Simulation summary

Within HSE, CaPd4Al6 in P-6m2 is found to have a DOS near EF (about ±0.4 eV) of 0.287 states/eV per atom.
Within r²SCAN, manganese-site zinc (Zn_Mn) in MnFePd3Ni3 in P4mm (on 1 of 4 sublattice sites) is found to have a DOS near EF (about ±0.4 eV) of 0.569 states/eV per atom, a near-EF spin polarization of -46.35 %, a total magnetic moment per cell of 35.97 μB and a largest atomic spin magnetic moment of 3.938 μB.
Br substituting for Se in CdHg2S2Se in C2 (1 in 4) was studied in rVV10, where its calculated maximum bandgap in the neighbourhood of the Fermi energy equals 0.289 eV and its calculated electronic gap between occupied and empty levels equals 0.000 eV.
Rb2BaCd2Se3S in Cm was studied in mBJ, where its calculated energy band gap equals 2.79 eV.
Within vdW-DF2, a neutral vacancy on the sulfur sublattice (V_S) (site 6 of 7) in Nb2Sn2S7Se in P3m1 (supercell of 36 atoms) is found to have a DOS near EF (about ±0.4 eV) of 0.335 states/eV per atom.
YHf4Ru5 in P4/mmm was studied in GGA-PBEsol, where its B0 equals 189 GPa.
A neutral rhodium-on-antimony antisite (Rh_Sb) in Nb2Rh2InSb in I-42d (24-atom supercell, elemental reference states) was studied in GGA-PBEsol, where its formation enthalpy equals 3.86 eV.
Pb3Hg3SeTeS4 in Cm was studied in r²SCAN (remark: doubtful), where its directionally averaged hole effective mass (harmonic mean) equals 0.795 m0.
Within EAM (force field), Zr2AuAg in I4/mmm is found to have a lowest optical phonon frequency at Γ (imaginary shown as negative) of 93.88 cm^-1.
A film with its surfaces parallel to the (100) planes of BaGa3Al (ca. 11 Å thick, outermost aluminum exchanged for magnesium) was studied in GGA-PBEsol (remark: doubtful), where its DOS near EF (about ±0.2 eV) equals 0.466 states/eV per atom.
Within PET-OMat-S (machine-learned potential), silicon-site antimony (Sb_Si) in ilmenite-type MgSiO3 (on 1 of 8 sublattice sites) is found to have a substitutional energy of 6.27 eV.
Y4SiGeS2 in I-4m2 was studied in HSEsol, where its DOS near EF (about ±0.4 eV) equals 0.152 states/eV per atom.
Within r²SCAN, a sheet of GaAl3N3Sb is found to have a unit cell dimension a of 3.103 Å and a distance between the outermost atomic planes of 10.33 Å.
Within HSE, the Bi2InO4F(010) surface in C2/m (film thickness 5.1 Å) is found to have a surface energy γ of 1.07 J/m2.
NaVF4 in P21/c was studied in r²SCAN, where its formation enthalpy equals -3.23 eV/atom.
the WCo3(100) surface in I4/mmm (film thickness 7.1 Å) was studied in r²SCAN (remark: doubtful), where its workfunction equals 4.50 eV.